AM05 predicts that a Ti4SnBiN2(11-20) slab in P-6m2, no. 187 (thickness t = 6.4 Å) has a work function Φ of 3.34 eV.

GGA-PBEsol predicts that a Ti5Mo3(110) slab in P4/mmm, no. 123 (thickness t = 9.0 Å) has a work function Φ of 4.62 eV.

GGA-PBEsol gives a Ni3Al2(100) slab in Fdd2, no. 43 (thickness t = 6.3 Å) (remark: doubtful: the cells may differ in a second way, such as a distortion that only some of them made, so their differences needn't come from the stated change) a work function Φ of 4.84 eV.

GGA-PBEsol predicts that S at the Se position (S_Se) (next to 2 Sn and 1 V) in a sheet of VSnSe4 (S doping level: 6.25%) has a work function Φ of 5.47 eV.

GGA-PBEsol gives a Ba2N(10-11) slab in R-3m, no. 166 (thickness t = 16.8 Å) a work function Φ of 2.09 eV.

HSE06+D3(BJ) gives a 2D sheet of Hf3VTe8 in R-3m, no. 166 (2L) (remark: doubtful: this k-mesh is coarse for a metal) a work function Φ of 5.21 eV.

DFT-LDA gives a SrCoSi(100) slab in P4/nmm, no. 129 (thickness t = 3.9 Å) a work function Φ of 4.01 eV.

r2SCAN meta-GGA gives a La3Fe2N3P2(100) slab in I4/mmm, no. 139 (thickness t = 7.5 Å) a work function Φ of 2.72 eV.

r2SCAN meta-GGA predicts that the (110) surface of Ta2W3 in P4/mmm (9.0 Å film) has a work function Φ of 4.77 eV.

HSEsol gives a CaLa4Y(110) slab in P4/mmm, no. 123 (thickness t = 10.4 Å) a work function Φ of 2.79 eV.

r²SCAN+SOC gives a LaAg2Zn(11-20) slab in R-3m, no. 166 (thickness t = 9.1 Å) a work function Φ of 3.64 eV.

HSE06 hybrid DFT predicts that the (001) surface of FePt3Ga in C2/c (8.7 Å film) has a work function Φ of 4.97 eV.